Calculated properties

We ran a mean-field microkinetic model on rev-vdW-DF2 (worse than guessing on published processes) on thermal ALD of molybdenum films on Mo(321) by sequential exposures to Mo(N(CH3)2)4 and HCOOH (doses: 10 Pa for 2 s then 100 Pa for 10 s, with 5 s purges) (remark: this model missed its lab check; every site acts as a step edge in the model; the model has no sink for the precursor's carbon, so any that stays limits growth; saturation is unsure, as dense layers rebuild the surface; self-limited growth, with solid MoO2 favoured) and found that its net growth per cycle (GPC) of Mo at 300 °C is 0.34 atoms/nm².